DFT results

Pd₂GeSi [Pmn2₁, No. 31], (010)-plane biaxial strain: -3% by PW91 → N(E) within ~0.2 eV of EF 0.230 states/eV per atom